{"compound": "RbCuCl3", "space_group": "C2/c", "system": "at 300 K", "method": "r2SCAN+rVV10", "median mean free path Λ of thermal energy carriers [nm]": 7.1, "κ-weighted median phonon speed [km/s]": 1.7, "median relaxation time τ of the heat carriers [ps]": 3.8}
{"compound": "Ca4SeS3", "space_group": "#13", "system": "temperature: 300 K", "method": "r²SCAN", "κL,a [W m-1 K-1]": 9.2, "lattice thermal conductivity along the b axis [W m-1 K-1]": 8.8, "κL,c [W m-1 K-1]": 9.5}
{"compound": "Ag2PdCl4", "space_group": "Cmce", "system": "holes", "method": "HSE06+SOC", "thermopower at 900 K for a doping level of 1e+18 cm⁻³ [μV K⁻¹]": 744, "thermopower at 900 K for a doping level of 1e+19 cm⁻³ [μV K⁻¹]": 546, "thermopower at 900 K for a doping level of 1e+20 cm⁻³ [μV K⁻¹]": 350, "thermopower at 900 K for a doping level of 1e+21 cm⁻³ [μV K⁻¹]": 164}
{"compound": "BiSrO3", "space_group": "#12", "system": "hole-type charge carriers", "method": "HSE06+SOC", "thermopower at 300 K for a doping level of 1e+18 cm⁻³ [μV K⁻¹]": 627, "thermopower at 300 K for a doping level of 1e+19 cm⁻³ [μV K⁻¹]": 429, "thermopower at 300 K for a doping level of 1e+20 cm⁻³ [μV K⁻¹]": 233, "thermopower at 300 K for a doping level of 1e+21 cm⁻³ [μV K⁻¹]": 64}
{"compound": "PdSr2F6", "space_group": "#64", "method": "r²SCAN", "static k value": 6}
{"compound": "CrVF6", "space_group": "R-3", "system": "at 300 K", "method": "r2SCAN+U", "frequency below which phonons contribute 50% of κL in 100 nm grains [1/cm]": 103, "frequency below which phonons contribute 90% of κL in 100 nm grains [1/cm]": 335}
{"compound": "natroxalate (Na2C2O4)", "method": "r²SCAN", "averaged Na self-IFC [N/m]": 56, "averaged C self-IFC [N/m]": 860, "averaged O self-IFC [N/m]": 415}
{"compound": "V4Mn2Ba3O14F2", "space_group": "#12", "system": "temperature: 600 K", "method": "r2SCAN+U", "κph [W m-1 K-1]": 1.1, "κ_lat without phonon-isotope scattering [W m-1 K-1]": 1.1, "lattice contribution to the thermal conductivity with 100 nm grains [W m-1 K-1]": 1.1, "lattice thermal diffusivity (D_lat) [mm²/s]": 0.43, "volumetric specific heat at constant volume [MJ/(m³ K)]": 2.61, "specific-heat-weighted anharmonic phonon linewidth in percent of frequency": 7.3}
{"compound": "LuPrO3 perovskite", "system": "temperature: 300 K", "method": "r²SCAN", "κL,a [W m-1 K-1]": 2.7, "lattice thermal conductivity along the b axis [W m-1 K-1]": 2.6, "κL,c [W m-1 K-1]": 2.4}
{"compound": "Sc2SiO5", "space_group": "#141", "system": "temperature: 300 K", "method": "r²SCAN", "κph [W m-1 K-1]": 9.7, "κ_lat without phonon-isotope scattering [W m-1 K-1]": 9.8, "lattice contribution to the thermal conductivity with 100 nm grains [W m-1 K-1]": 7.2, "lattice thermal diffusivity (D_lat) [mm²/s]": 4.1, "volumetric specific heat at constant volume [MJ/(m³ K)]": 2.35, "specific-heat-weighted anharmonic phonon linewidth in percent of frequency": 2.1, "experiment": "Sc2SiO5 (monoclinic C2/c): thermal conductivity 7.5 W/(m K) (single crystal, 303 K, undoped)"}
{"compound": "RbSb2Se4", "space_group": "#2", "system": "hole-type charge carriers", "method": "HSE06+SOC", "thermopower at 300 K for a doping level of 1e+18 cm⁻³ [μV K⁻¹]": 527, "thermopower at 300 K for a doping level of 1e+19 cm⁻³ [μV K⁻¹]": 331, "thermopower at 300 K for a doping level of 1e+20 cm⁻³ [μV K⁻¹]": 146, "thermopower at 300 K for a doping level of 1e+21 cm⁻³ [μV K⁻¹]": 42}
{"compound": "TeSe3O", "space_group": "P1", "system": "holes", "method": "HSE06+SOC", "thermopower at 600 K for a doping level of 1e+18 cm⁻³ [μV K⁻¹]": 702, "thermopower at 600 K for a doping level of 1e+19 cm⁻³ [μV K⁻¹]": 504, "thermopower at 600 K for a doping level of 1e+20 cm⁻³ [μV K⁻¹]": 308, "thermopower at 600 K for a doping level of 1e+21 cm⁻³ [μV K⁻¹]": 121}
{"compound": "EuCrO4", "space_group": "I41/amd", "method": "PBEsol+U", "ωLO,max [1/cm]": 985}
{"compound": "V2Mg4O9", "space_group": "#165", "system": "temperature: 300 K", "method": "r²SCAN", "cubic anharmonicity of the forces at classical thermal amplitudes as a percentage of the harmonic term": 15, "Γ_4ph as a percentage of Γ_total for heat-carrying phonons": 13, "off-diagonal contribution to lattice thermal conductivity in percent": 18}
{"compound": "V2Sr3H2O5", "space_group": "#71", "system": "temperature: 300 K", "method": "r²SCAN", "median mean free path Λ of thermal energy carriers [nm]": 44, "κ-weighted median phonon speed [km/s]": 3.7, "median relaxation time τ of the heat carriers [ps]": 13}
{"compound": "GaInN2", "space_group": "#122", "method": "r²SCAN", "per cent change in a-axis length for a unit-cell volume change of 1 per cent": 0.32, "per cent change in c-axis length for a unit-cell volume change of 1 per cent": 0.36}
{"compound": "Pd2ZrO6", "space_group": "P-31m", "method": "r²SCAN", "one-dimensional rms displacement of Pd atoms at 298 K [angstrom]": 0.050, "one-dimensional rms displacement of Zr atoms at 298 K [angstrom]": 0.059, "one-dimensional rms displacement of O atoms at 298 K [angstrom]": 0.072}
{"compound": "beta-AgMgSb", "system": "mobile electrons", "method": "r2SCAN+SOC", "remark": "The undoped crystal's own electrons and holes change the coefficient by 10 μV/K or more up to 10²¹ per cm³ at 300 K, up to 10²¹ at 600 K and up to 10²¹ at 900 K, and the second set's often at heavier doping and lower temperature too. Those values, of which some even have their sign reversed, hang on the overlap, and on giving electrons and holes the same relaxation time. r2SCAN can close a real gap. HSE06 gives these bands no gap", "thermopower at 600 K for a doping level of 1e+18 cm⁻³ [μV K⁻¹]": 13, "thermopower at 600 K for a doping level of 1e+19 cm⁻³ [μV K⁻¹]": 13, "thermopower at 600 K for a doping level of 1e+20 cm⁻³ [μV K⁻¹]": 11, "thermopower at 600 K for a doping level of 1e+21 cm⁻³ [μV K⁻¹]": -20}
{"compound": "InBi2O4F", "space_group": "#12", "method": "r²SCAN", "strongest IR peak position [1/cm]": 291, "maximum IR mode intensity [km/mol]": 1563, "total integrated IR intensity [km/mol]": 6836, "ωLO,max [1/cm]": 542}
{"compound": "γ-FeO2H", "space_group": "#36", "method": "r2SCAN+U+rVV10 and HSE06", "remark": "signs depend on the cell's orientation", "piezoelectric charge constant (d15) [pC/N]": 0.5, "piezoelectric charge constant (d24) [pC/N]": 10.7, "piezoelectric charge constant (d31) [pC/N]": 0.1, "piezoelectric charge constant (d32) [pC/N]": 6.0, "piezoelectric charge constant (d33) [pC/N]": 0.4}
{"compound": "SnScAgSe4", "space_group": "#74", "system": "temperature: 300 K", "method": "r2SCAN+rVV10", "cubic anharmonicity of the forces at classical thermal amplitudes as a percentage of the harmonic term": 22, "Γ_4ph as a percentage of Γ_total for heat-carrying phonons": 14, "off-diagonal contribution to lattice thermal conductivity in percent": 11}
{"compound": "trirutile Ta2MgO6", "method": "r²SCAN", "Mg-projected mean phonon frequency [1/cm]": 309, "Ta-projected mean phonon frequency [1/cm]": 167, "O-projected mean phonon frequency [1/cm]": 463}
{"compound": "GeF2", "space_group": "#62", "system": "mobile electrons", "method": "HSE06+SOC", "thermopower at 600 K for a doping level of 1e+18 cm⁻³ [μV K⁻¹]": -642, "thermopower at 600 K for a doping level of 1e+19 cm⁻³ [μV K⁻¹]": -444, "thermopower at 600 K for a doping level of 1e+20 cm⁻³ [μV K⁻¹]": -250, "thermopower at 600 K for a doping level of 1e+21 cm⁻³ [μV K⁻¹]": -88}
{"compound": "γ2-Al8Mn5", "system": "temperature: 600 K", "method": "r²SCAN", "frequency below which phonons contribute 50% of κL [1/cm]": 62, "frequency below which phonons contribute 90% of κL [1/cm]": 162}